First-principles data

1. NH2/NH-terminated β-Si3N4(0001) (6.0 and 6.0 nm⁻², respectively), reaction N-H* + Ti(OEt)4 → N-Ti(OEt)3* + EtOH (first ligand exchange), in-plane supercell area of 1.50 nm²: rev-vdW-DF2//r2SCAN+rVV10 (remark: not checked against measurements) initial-state adsorption energy ΔE_ads (negative if energetically favourable) -0.89 eV, E_rxn (non-interacting reactants to non-interacting products) 0.15 eV, final-state energy with the by-product desorbed, referenced to the isolated reactants (best site found) 0.06 eV, energy change on going from infinitely separated reactants to surface-bound products, before any desorb -0.41 eV, desorption energy of the gas-phase product 0.56 eV
2. bare (110)-oriented GaAs substrate, etch step CH3Cl(g) → CH3 (on 1 As) + Cl (on 1 Ga) (CH3Cl breaking its C-Cl bond), simulation cell of 1.35 nm²: RPBE//r2SCAN+rVV10 (remark: not checked against measurements) binding energy of the reactant to the surface (negative if bound) 0.09 eV, ΔE (separated reactants → product) -0.70 eV
3. AlN(10-10) slab whose top Al atoms each carry one NH2 and whose top N atoms each carry one H, reaction N-H* + AlH3(NMe3) → N-AlH2(NMe3)* + H2 (first ligand exchange), in-plane supercell area of 0.93 nm²: RPBE//r2SCAN+rVV10 (remark: not checked against measurements) initial-state adsorption energy ΔE_ads (negative if energetically favourable) -0.09 eV, final-state energy with the by-product desorbed, referenced to the isolated reactants (best site found) -0.58 eV
4. α-AlF3(01-12) plus one AlF3 unit, ligand transfer F* + AlCl(CH3)2 → Cl* + AlF(CH3)2, which hands Cl to the added Al atom (originally bonded to 5 F; already with 2 Cl in place of as many F), surface area of 1.92 nm² per cell: r2SCAN+rVV10 (remark: not checked against measurements) initial-state adsorption energy E_ads (negative values indicate binding) -2.30 eV, energy of the separated products relative to the separated reactants 0.25 eV